formula, symmetry, case, functional, remark, result
K₂MgGeTe₄, "I4̄2m, no. 121", -, vdW-DF2, -, frequency of the lowest Γ-point optical mode (negative values denote imaginary frequencies) 52.55 1/cm
AgAuCuSbS₄, "P222, no. 16", -, PET-MAD-S 1.6 (machine-learned potential), -, frequency of the lowest Γ-point optical mode (negative values denote imaginary frequencies) -52.73 1/cm
ordered Ba₀.₇₅Ca₀.₂₅, "P6̄m2, no. 187", -, hybrid DFT (HSE06), -, frequency of the lowest Γ-point optical mode (negative values denote imaginary frequencies) 17.82 1/cm
BaAlGaSe₄, "Ama2, no. 40", +1.5% uniaxial strain along [001], DFT (r2SCAN), -, frequency of the lowest Γ-point optical mode (negative values denote imaginary frequencies) 36.02 1/cm; average high-frequency dielectric constant 4.997; n_∞ (orientational average) 2.235
Sn₅GeSi₃C, "Cm, no. 8", at 1.5 GPa, DFT (PBEsol), -, frequency of the lowest Γ-point optical mode (negative values denote imaginary frequencies) 47.68 1/cm
K₂PbSnBi₂, "P3m1, no. 156", -, DFT (PBEsol), -, frequency of the lowest Γ-point optical mode (negative values denote imaginary frequencies) 25.22 1/cm
β-ZrSi, "Cmcm, no. 63", +1.2% uniaxial strain along [010], hybrid DFT (HSE06), -, frequency of the lowest Γ-point optical mode (negative values denote imaginary frequencies) 160.8 1/cm
ZnCoB, "P4/nmm, no. 129", -, PET-OMat-S (machine-learned potential), -, frequency of the lowest Γ-point optical mode (negative values denote imaginary frequencies) 98.85 1/cm
Mo₂B₃, "Imm2, no. 44", -, hybrid DFT (HSE06), -, frequency of the lowest Γ-point optical mode (negative values denote imaginary frequencies) 191.8 1/cm
MgTiGa2, P4/mmm, "+1.6% uniaxial strain along [001], other dimensions held", DFT (r2SCAN), -, frequency of the lowest Γ-point optical mode (negative values denote imaginary frequencies) 143.9 1/cm
VIr₃, "Pm3̄m, no. 221", +1.5% uniaxial strain along [001], DFT (PBEsol), -, frequency of the lowest Γ-point optical mode (negative values denote imaginary frequencies) 114.0 1/cm
In₂PbGeTe₂, "Cm, no. 8", +2% biaxial strain in the (001) plane, r2SCAN+rVV10, "doubtful: differences from other cells or methods may come from unequal k-meshes, smearings or other settings", frequency of the lowest Γ-point optical mode (negative values denote imaginary frequencies) 28.39 1/cm
C49 TiSi2, Cmcm, "+4.5% uniaxial strain along [001], other dimensions held", PET-OMat-S (machine-learned potential), -, frequency of the lowest Γ-point optical mode (negative values denote imaginary frequencies) 172.1 1/cm
NaLiCdO₂, "C2/m, no. 12", +2.25% biaxial strain in the (001) plane, DFT (r2SCAN), -, frequency of the lowest Γ-point optical mode (negative values denote imaginary frequencies) 49.86 1/cm
RbSrCO₃F, "P6̄m2, no. 187", -, r2SCAN+D3(BJ)-ATM, -, frequency of the lowest Γ-point optical mode (negative values denote imaginary frequencies) 92.43 1/cm; average high-frequency dielectric constant 2.321; n_∞ (orientational average) 1.523; signed birefringence (n_ε − n_ω) -0.104
Cd4Zn2Se2Te3S, P1, +2% biaxial strain in the (100) plane, DFT (r2SCAN), -, frequency of the lowest Γ-point optical mode (negative values denote imaginary frequencies) 36.62 1/cm
FeCo₃Pt₂, "P2/m, no. 10", -, PET-OMat-S (machine-learned potential), -, frequency of the lowest Γ-point optical mode (negative values denote imaginary frequencies) 70.42 1/cm
Hf2Ti2CN3, P3m1, -, SevenNet-l3i5 (machine-learned potential), -, frequency of the lowest Γ-point optical mode (negative values denote imaginary frequencies) 82.78 1/cm
Ta2W2Cu, I4/mmm, -, EAM (force field), -, frequency of the lowest Γ-point optical mode (negative values denote imaginary frequencies) 93.35 1/cm
HgTlInSnBr₄, "Cm, no. 8", -, PET-MAD-S 1.6 (machine-learned potential), -, frequency of the lowest Γ-point optical mode (negative values denote imaginary frequencies) 12.74 1/cm
MgCd₂Se₃, "Cmc2₁, no. 36", +2% biaxial strain in the (001) plane, DFT (PBEsol), -, frequency of the lowest Γ-point optical mode (negative values denote imaginary frequencies) 38.04 1/cm
Ba₂Y₂O₅, "C2/m, no. 12", -, DFT (r2SCAN), -, frequency of the lowest Γ-point optical mode (negative values denote imaginary frequencies) 86.51 1/cm
Te₄AsP₃Se₂, "Cm, no. 8", -, PET-OMat-S+D3(BJ) (machine-learned potential), -, frequency of the lowest Γ-point optical mode (negative values denote imaginary frequencies) 51.59 1/cm
ScGa₂N₃, "Imm2, no. 44", -, DFT (PBEsol), -, frequency of the lowest Γ-point optical mode (negative values denote imaginary frequencies) 162.1 1/cm; average high-frequency dielectric constant 6.420; n_∞ (orientational average) 2.534